Simulation summary

Q: What does PW6B95-D3(BJ)//ωB97X-D3(BJ) give for the gas-phase reaction Ru(C2H5)Cp(CO)2 + SiH3OH → Ru(OSiH3)Cp(CO)2 + C2H6 (second reactant: a molecular model of a lone silanol, in its smallest model; surface modeled: silica) (remark: not checked against measurements)?
A: The transition-state enthalpy at 298 K (relative to the separated reactants, singlet path, step 2 of 2) is 68.5 kJ/mol.

Q: What does HSE06 on r2SCAN+rVV10 geometries give for (Ca, Zr) co-doped layered hexagonal GaN with 16.7% Ca and 16.7% Zr on the cation sites, layers held flat (epitaxially strained to the (0001) plane of the wurtzite phase at +2% biaxial strain, single Ga$_{32}$Ca$_{8}$Zr$_{8}$N$_{48}$ SQS) (remark: not checked against measurements)?
A: The highest filled level relative to the wurtzite film's (aligned at the anions) is 0.20 eV and the lowest empty level relative to the wurtzite film's (aligned at the anions) is 0.09 eV.

Task: estimate the binary-encounter-Bethe (BEB) theory on Hartree-Fock orbitals with an ωB97M-V threshold result for gaseous SbO2 (name: antimony dioxide) (remark: not checked against measurements).
Answer: total electron-impact ionization cross section at 12 eV 0.366 Å², total electron-impact ionization cross section at 15 eV 1.28 Å², total electron-impact ionization cross section at 20 eV 2.79 Å², total electron-impact ionization cross section at 30 eV 4.91 Å², total electron-impact ionization cross section at 50 eV 6.63 Å² and total electron-impact ionization cross section at 70 eV 7.05 Å²

Q: What does r2SCAN give for an O atom (bonded to 3 Ga; 3.54 Å from the defect) at interstitial H (charge +1; as a hydroxyl; nearest metals Ga at 2.3 Å, Ga at 2.4 Å, Ga at 2.4 Å, Ga at 2.5 Å and Ga at 2.9 Å) in non-crystalline Ga$_{2}$O$_{3}$ (remark: not checked against measurements; a learned potential made the glass; without the cell's charged background, about 0.2 eV higher per unit of positive charge; with the core hole its sign may differ)?
A: The initial-state O 1s binding-energy shift (relative to its element's mean in the defect-free film) is 0.72 eV and the initial-state O 1s binding-energy shift (relative to the same atom without the defect) is 0.07 eV.

Q: What does rev-vdW-DF2//r2SCAN+rVV10 give for the ligand transfer O* + CF4 → O-CF3* + F*, which hands F to a top Hf atom (originally bonded to 5 O) on amorphous HfO$_{2}$ at zero adsorbate coverage (1.19 nm² supercell) (remark: not checked against measurements; a lower path may exist; one patch of a glass that a learned potential made)?
A: The activation barrier (from the adsorbed state) is 1.51 eV, the transition-state energy (relative to the separated reactants) is 1.21 eV, the reverse barrier is 3.07 eV and the overall barrier (largest rise from any state to a later one) is 1.51 eV.

Task: estimate the r2SCAN ΔSCF on r2SCAN+rVV10 geometries result for a surface O atom (bonded to H and 3 La, and to Hf of the adsorbate; donating an H bond to N; 0.2 Å below the adsorbate-free surface's top heavy atom) beside the adsorbed product of the step O-Hf(NEtMe)3* + H2O → O-Hf(NEtMe)2(OH)* + HNEtMe (earlier: Hf(NEtMe)4 binds at O-H and loses NEtMe as HNEtMe) on hydroxylated hexagonal La$_{2}$O$_{3}$(0001) with a surface OH concentration of 10.0 × 10¹⁴ cm⁻² (at a coverage of 0.83/nm²) (remark: its lab check passed, but had no case like this; one of several forms of this termination; the surface is metastable, as it has a lower form; the substrate's O line converged slowly; the product may have lower forms; a little less sure, as it converged slowly).
Answer: core-level O 1s binding-energy shift (relative to the substrate's own line) 1.85 eV and final-state (screening) part of the O 1s shift (relative to the substrate's own line) 1.01 eV

Task: estimate the HISS result for an arsenic atom occupying an aluminum lattice site in alpha-Al$_{2}$O$_{3}$ (μ$_{tot}$(q = +2) = 0 μB, μ$_{tot}$(q = +1) = 1 μB) (remark: one charge is never the lowest (negative U); such barriers missed their lab check, and real ones can be far lower).
Answer: Marcus capture barrier (electron capture at charge +2) 0.64 eV, classical capture barrier from the configuration-coordinate curves (hole capture at charge +1) 1.18 eV and Marcus capture barrier (hole capture at charge +1) 0.78 eV

Q: What does HSE06 give for N on B's site next to a vacancy of B in h-BN (P63/mmc) (at the measured lattice, charge +1, spin 1, about C2v symmetry, nucleus: B with 3 N at 1.43 to 1.47 Å, 2.51 Å from the atom with the most spin, mean of 2 alike)?
A: The quadrupole coupling eQVzz/h of ¹¹B is 3.53 MHz, the field-gradient asymmetry η is 0.21, the net spin on the atom (in its Voronoi cell) is 0.019 electrons and the net p spin on the atom (in its PAW sphere) is 0.006 electrons.

Q: What does transition-state theory on PBEsol with r2SCAN+rVV10's prefactor give for an isolated P adatom on Ag(100) (remark: the same calculation in r2SCAN+rVV10 missed its lab check on barriers)?
A: The rate per path of hopping in the easiest direction (25 °C) is 1.8e-06 s⁻¹, the rate per path of hopping in the easiest direction (100 °C) is 0.0091 s⁻¹, the rate per path of hopping in the easiest direction (250 °C) is 150 s⁻¹ and the rate per path of hopping in the easiest direction (400 °C) is 33000 s⁻¹.

Task: estimate the ωB97M-V/C-PCM//B3LYP-D4 result for the breaking of the Si-N bond of the SiN_x model cluster Si(OH)$_{2}$F-NHSiH$_{3}$ by the H$_{3}$PO$_{4}$/H$_{3}$O⁺ pair in water (microsolvated by 3 additional H2O, c(preassociated etchant) = 1 mol/L, associative path) (remark: this method missed its lab check; the change with temperature is unreliable; ωB97M-V's Si-N barriers are far below those from measured etch rates).
Answer: log10 of the Eyring rate per bond in s⁻¹ (80 °C, 1 mol/L of preassociated etchant) 6.8 and log10 of the Eyring rate per bond in s⁻¹ (160 °C, 1 mol/L of preassociated etchant) 6.0

Q: What does CCSD(T)//ωB97X-D3(BJ) give for gaseous Mg(NH2)(OtBu) (name: amido(tert-butoxo)magnesium) (remark: not checked against measurements)?
A: The vertical ionization energy is 8.89 eV, the adiabatic ionization energy (the cation is rearranged) is 8.63 eV, the adiabatic electron affinity is 0.32 eV and the anion vertical detachment energy is 1.10 eV.

Q: What does r2SCAN+rVV10 give for the reaction Ge-O-H* + InMe3 → Ge-O-InMe2* + CH4 (next cycle's ligand exchange; following O-H* + GeCl4 → O-GeCl3* + HCl and then O-GeCl3* + H2O → O-GeCl2(OH)* + HCl and then O-GeCl2(OH)* + H2O → O-GeCl(OH)2* + HCl and then O-GeCl(OH)2* + H2O → O-Ge(OH)3* + HCl; the grafted Ge is bonded to one O of the surface) on α-cristobalite SiO$_{2}$(101) slab with 4.9 single Si–OH groups per square nanometer of surface (cell area 1.63 nm²)?
A: The highest occupied level of the slab (before the step, relative to vacuum) is -8.07 eV, the lowest unoccupied level of the slab (before the step, relative to vacuum) is -1.61 eV and the change in the cell's outward dipole (at the transition state, from the surface before the step) is 0.04 e Å.

Task: estimate the rev-vdW-DF2 result for the decomposition of *Ir(CH$_{2}$CCH$_{2}$)(CO)$_{3}$ to *Ir(CO)$_{3}$ and *CH$_{2}$CCH$_{2}$ on CH$_{3}$C-modified Ir(111) (CH$_{3}$C coverage 6.2 nm⁻²) (supercell area of 1.61 nm²) (remark: this method missed its lab check on clean surfaces' barriers; an adsorbed state may be short-lived).
Answer: activation barrier from the adsorbed reactant 0.32 eV

Task: estimate the HSE06 result for the complex formed by a hafnium atom occupying an aluminum lattice site and hydrogen at an interstitial site in 2H-AlN (charge -1, spin 1/2, about C1 symmetry, nucleus: Al with 4 N at 1.87 to 1.90 Å, 5.38 Å from the atom with the most spin) (remark: the isotropic part lacks core polarization).
Answer: isotropic ²⁷Al hyperfine coupling a 31.3 MHz and axial ²⁷Al hyperfine coupling b (A∥ = a + 2b) 1.24 MHz

Task: estimate the PBEsol result for Cl on O's site next to a vacancy of O in wurtzite BeO (P63mc) (in the lowest form on its migration path) (remark: a rival form or path lies close; not checked against measurements).
Answer: relaxation volume (charge +1, Fermi level at the valence band top) 8.5 Å³ and relaxation volume (charge +1, Fermi level at the conduction band bottom) 16.2 Å³

Task: estimate the optB88-vdW on rev-vdW-DF2 geometries result for an ordered monolayer of the thiol C18H38S (R-SH → RS* + ½ H2, R = octadecyl) on bare Ni(111) surface (packing density 3.85 molecules/nm², 1 per supercell) (remark: not checked against measurements; uncertain by about 0.2 μB).
Answer: change in the ferromagnetic slab's spin moment on coating -0.4 μB per molecule

Q: What does LC-ωPBE give for a Ge dangling bond, two Ge and one Si backbonds, near the SiO$_{2}$/Si$_{0.25}$Ge$_{0.75}$(001) interface with relaxed Si$_{0.25}$Ge$_{0.75}$ (0.5 Å into the Si0.25Ge0.75 from interface 2, total charge 0, reaction: Ge• + HCl → Ge-Cl + H) (remark: one path at one site in one model; a route with other bond changes is lower; not checked against measurements)?
A: The forward barrier is 1.40 eV and the reverse barrier is 0.29 eV.

Task: estimate the HSE06 on r2SCAN geometries result for an O atom (bonded to 1 In, 1 Ga and 1 Zn; 3.64 Å from the defect) at an O vacancy holding one H (charge -1; as H on metal; the missing O was bonded to 1 In, 2 Ga and 1 Zn; nearest metals Ga at 1.8 Å, Ga at 2.2 Å, In at 2.5 Å, Ga at 3.0 Å and Zn at 3.2 Å) in a-InGaZnO (In:Ga:Zn = 3:2:1) (remark: such values missed their lab check; a learned potential made the glass; it may ionize in a larger cell; metals trap two of the electrons, and in HSE06 such forms are almost never as stable as charge +1; includes a lasting rearrangement of the glass).
Answer: quadrupole coupling C_Q of ¹⁷O 4.65 MHz

Q: What does B3LYP-D4/C-PCM give for Zn–Te bond cleavage in Zn(OH)(H$_{2}$O)$_{2}$-TeH (a cluster model of ZnTe) by HF in aqueous solution (microsolvated by 3 extra waters, 1 mol/L etchant, metal binds the entering ligand first) (remark: this method missed its lab check; a structure keeps a stray imaginary mode; the metal has fewer neighbors than in many solids, so may react far more easily than its film; the metal may hold too few waters; ωB97M-V's barriers on metals are below measured ones)?
A: The Gibbs energy rise at 25 °C (between the two points that set ωB97M-V's barrier) is 59.4 kJ/mol.

Q: What does binary-encounter-Bethe (BEB) theory on G0W0 levels//ωB97X-D3(BJ) give for gaseous HfCl3(NHtBu) (name: (tert-butylamido)trichlorohafnium) (remark: not checked against measurements)?
A: The peak total electron-impact ionization cross section is 28.0 Å² and the electron energy at the peak of the ionization cross section is 72 eV.

Q: What does r2SCAN+rVV10 give for one H2O molecule in glassy CaMgSi$_{2}$O$_{6}$ (guest stationary in the most stable position of one cell, its centre 2.16 Å from the nearest atom of the empty glass, nearest guest–host pair H–O at 1.51 Å) (remark: a learned potential made the glass; bonds of the glass change; for the intact gas, which may also react with the glass)?
A: The harmonic wavenumber of the guest with the glass held still (7th highest mode) is 410 cm-1, the harmonic wavenumber of the guest with the glass held still (8th highest mode) is 360 cm-1 and the harmonic wavenumber of the guest with the glass held still (9th highest mode) is 210 cm-1.

Q: What does LDA give for a (111)-oriented BaTiO$_{3}$/BaSnO$_{3}$ perovskite superlattice (alternating 3 and 1 cation layers, zero stress, space group R-3m, pseudocubic axes with a ≤ b ≤ c) (remark: not checked against measurements; functionals disagree on whether it's polar)?
A: The ionic polarization from formal charges is 0.0 μC/cm².

Task: estimate the rev-vdW-DF2 result for the reaction Ni(tmeda)* → Ni* + tmeda* on Si-terminated NiSi2(111) precovered with 15.6 Ni per nm² (1.15 nm² cell, tmeda: tetramethylethylenediamine) (remark: this method missed its lab check on clean surfaces' barriers; the barrier may be too high, as the path starts above the reactants' lowest state; the saddle has no imaginary mode on a rigid slab; the program warned about an electronic state).
Answer: activation barrier from the adsorbed reactant 0.63 eV, reverse activation barrier from the separately adsorbed products 0.69 eV and energy of the transition state less that on the clean surface, both relative to the gas 0.52 eV

Q: What does PBEsol ΔSCF on r2SCAN geometries give for an O atom (bonded to 3 Al at 1.80 to 1.90 Å; 3.8 Å into the amorphous Al2O3 from the electrode's outer plane) in a stack of TaN(001)/amorphous Al$_{2}$O$_{3}$/TaN(001) (remark: atoms' shifts narrowly missed their lab check; one small model of the interface; the stack has a lower, rebuilt form; the oxide's binding energies are probably too high)?
A: The core-level O 1s binding energy (from the Fermi level, calibrated to one measured line) is 532.06 eV.

Q: What does r2SCAN give for an O atom (neighbours Ga at 1.90 Å (which has 4 O), Zn at 2.07 Å (5 O), In at 2.08 Å (4 O), Zn at 2.08 Å (3 O); 2.57 Å from the defect) at interstitial H (charge -1; as H on metal; nearest metals Zn at 1.6 Å, In at 2.1 Å, In at 2.6 Å, In at 3.0 Å and In at 3.4 Å) in a-InGaZnO (In:Ga:Zn = 2:1:2) (remark: not checked against measurements; a learned potential made the glass; usually not the lowest form at this charge; without the cell's charged background, about 0.2 eV higher per unit of positive charge; with the core hole its sign may differ)?
A: The initial-state O 1s binding-energy shift (relative to its element's mean in the defect-free film) is -0.08 eV and the initial-state O 1s binding-energy shift (relative to the same atom without the defect) is -0.55 eV.

Task: estimate the r2SCAN+rVV10//rev-vdW-DF2 result for the decomposition of AlH(CH$_{3}$)$_{2}$* to AlH(CH$_{3}$)* + CH$_{3}$* on CH$_{3}$-covered Al/Ni-terminated NiAl(110) at 5.3 CH$_{3}$/nm² (supercell area of 0.94 nm²) (remark: this method puts whole depositions too far uphill).
Answer: reaction energy (each species adsorbed separately) 0.19 eV

Task: estimate the transition-state theory on r2SCAN+rVV10 result for a single Y adatom on Pt(100) (remark: this method missed its lab check on barriers).
Answer: rate per path of hopping in the easiest direction (25 °C) 0.0025 s⁻¹, rate per path of hopping in the easiest direction (100 °C) 2.6 s⁻¹, rate per path of hopping in the easiest direction (250 °C) 7100 s⁻¹ and rate per path of hopping in the easiest direction (400 °C) 570000 s⁻¹

Task: estimate the PBEsol on r2SCAN+rVV10 geometries result for the short-circuited Mo(110)/Pca2_1-Hf$_{0.5}$Zr$_{0.5}$O$_{2}$(001)/Mo(110) heterostructure (8 cation planes thick, ordered alloy, bcc Mo strained to fit the film, single domain, polarization counted from cubic fluorite, with Sn in place of all the outermost cations at its top interface, at the top electrode) (remark: the same calculation in r2SCAN+rVV10 missed its lab check; an interface reacted; includes any change in the interface's bonding).
Answer: change in the electron barrier on polarization switching (pointing away from the electrode minus toward it) 0.58 eV

Q: What does LAK give for F_N in the a-HfO$_{2}$/a-SiO$_{2}$ stack between TiN(001) contacts with 1.7 excess O per nm² (in the electrode's outer plane at interface 1 (with the amorphous HfO2), at a site bonded to 5 Ti, 8.6×10¹³ per cm²) (remark: one site in one model; not checked against measurements)?
A: The formation energy at the electrode's Fermi level (against F2 molecules and N2 molecules) is -1.84 eV.

Q: What does r2SCAN give for a manganese atom occupying a ruthenium lattice site in RuTi (#221) (chemical potentials bounded by the elemental phases or spontaneous vacancy formation, competing compounds not considered) (remark: not checked against measurements)?
A: The solution energy (Ru-rich, Mn from bulk Mn) is 1.18 eV and the solution energy (Ti-rich, Mn from bulk Mn) is -0.51 eV.

Task: estimate the r2SCAN-D4/SMD//B3LYP-D4 result for aqueous Si-O scission with HF$_{2}$⁻ as the etching species (SiF$_{3}$-OSiH$_{3}$ cluster for SiO$_{2}$) (plus 2 explicit H2O, etchant conc. 1 M, proceeding associatively) (remark: this method missed its lab check).
Answer: Gibbs energy of the reactant complex relative to the separated reactants (25 °C) 21.8 kJ/mol, Gibbs energy of the first intermediate relative to the separated reactants (adduct, 25 °C) -19.7 kJ/mol, Gibbs energy of the second transition state relative to the separated reactants (Si-F forms and H transfer, 25 °C) -10.8 kJ/mol, Gibbs energy of the second intermediate relative to the separated reactants (adduct, 25 °C) -20.0 kJ/mol, Gibbs energy of the third transition state relative to the separated reactants (2 H transfers, 25 °C) -15.7 kJ/mol and Gibbs energy of the third intermediate relative to the separated reactants (adduct, 25 °C) -45.0 kJ/mol

Q: What does r2SCAN ΔSCF give for an In atom (with a share of the trapped electrons; neighbours O at 2.12, 2.14, 2.22 and 2.25 Å; nearest metal In at 3.16 Å; 2.46 Å from the defect) at interstitial H (charge -1; as a hydroxyl; nearest metals In at 2.5 Å, In at 2.7 Å, In at 2.8 Å, In at 2.9 Å and In at 2.9 Å) in non-crystalline In$_{2}$O$_{3}$ (remark: not checked against measurements; a learned potential made the glass; it may ionize in a larger cell; metals trap two of the electrons, and in HSE06 such forms are almost never as stable as charge +1; includes a lasting rearrangement of the glass; without the cell's charged background, about 0.2 eV higher per unit of positive charge)?
A: The core-level In 3d binding-energy shift (relative to its element's mean in the defect-free film) is -0.41 eV.